DFT results

crystal, system, functional, remark, "distance from the W atom to its nearest neighbour, O (charge +4) [Å]", displacement of the W atom from the lattice site (charge +4) [Å], "distance from the W atom to its nearest neighbour, O (charge +2) [Å]", displacement of the W atom from the lattice site (charge +2) [Å], "distance from the W atom to its nearest neighbour, O (charge -1) [Å]", displacement of the W atom from the lattice site (charge -1) [Å]
orthorhombic PbZrO₃, "W substitutional on Pb (W_Pb), 4h site, CN = 8 (O), d_avg = 2.73 Å", HSE06 hybrid DFT, this charge state isn't settled, 1.83, 0.51, 2.01, 0.74, 2.04, 1.32